r2SCAN gives Sr3Ni2Zn4 (C2/m) an average Bader charge of Sr of 1.30 e, an average Bader charge of Ni of -0.83 e and an average Bader charge of Zn of -0.56 e.
r²SCAN+U+rVV10 predicts that TlAg2CrCl8 (P2/m) has an average Bader charge of Tl of 1.36 e, an average Bader charge of Ag of 0.68 e, an average Bader charge of Cr of 1.65 e and an average Bader charge of Cl of -0.55 e.
r2SCAN gives Cu2C3S3 (P-1) an average Bader charge of Cu of 0.58 e, an average Bader charge of C of -0.11 e and an average Bader charge of S of -0.28 e.
r2SCAN predicts that LaRuGe2 (Pnma) has an average Bader charge of La of 1.51 e, an average Bader charge of Ru of -0.63 e and an average Bader charge of Ge of -0.44 e.
r2SCAN predicts that Rb2Ga2O(PO4)2 (P-1) has an average Bader charge of Rb of 0.90 e, an average Bader charge of Ga of 2.02 e, an average Bader charge of P of 3.87 e and an average Bader charge of O of -1.51 e.
r2SCAN predicts that YNiIn (Pnma) has an average Bader charge of Y of 1.59 e, an average Bader charge of Ni of -1.13 e and an average Bader charge of In of -0.46 e.
r2SCAN predicts that AgSbOSe (P4/nmm) has an average Bader charge of Ag of 0.27 e, an average Bader charge of Sb of 1.73 e, an average Bader charge of O of -1.27 e and an average Bader charge of Se of -0.74 e.
r2SCAN predicts that ScZrAu2 (P4/mmm) has an average Bader charge of Sc of 1.67 e, an average Bader charge of Zr of 1.52 e and an average Bader charge of Au of -1.59 e.
r2SCAN gives FePd5S (P4/mmm) an average Bader charge of Fe of 0.87 e, an average Bader charge of Pd of -0.09 e and an average Bader charge of S of -0.42 e.
r2SCAN predicts that YHg3 (P63/mmc) has an average Bader charge of Y of 1.73 e and an average Bader charge of Hg of -0.58 e.
r2SCAN predicts that La3NiRh6Pt2 (R-3m) has an average Bader charge of La of 1.48 e, an average Bader charge of Ni of -0.26 e, an average Bader charge of Rh of -0.50 e and an average Bader charge of Pt of -0.59 e.
r2SCAN gives NiZnGa (Amm2) an average Bader charge of Ni of -0.44 e, an average Bader charge of Zn of 0.20 e and an average Bader charge of Ga of 0.24 e.
r2SCAN predicts that Hf2CoPdCu2Al2 (P-4m2) has an average Bader charge of Hf of 1.53 e, an average Bader charge of Co of -1.43 e, an average Bader charge of Pd of -1.84 e, an average Bader charge of Cu of -1.00 e and an average Bader charge of Al of 1.10 e.
r²SCAN+rVV10 predicts that Cs2SCl4 (I4/mmm) has an average Bader charge of Cs of 0.88 e, an average Bader charge of S of 0.39 e and an average Bader charge of Cl of -0.53 e.
r²SCAN+U gives NiU2O6 (P321) an average Bader charge of Ni of 1.36 e, an average Bader charge of U of 2.89 e and an average Bader charge of O of -1.19 e.
r2SCAN predicts that Y3PtGe2 (Pnma) has an average Bader charge of Y of 1.63 e, an average Bader charge of Pt of -1.79 e and an average Bader charge of Ge of -1.55 e.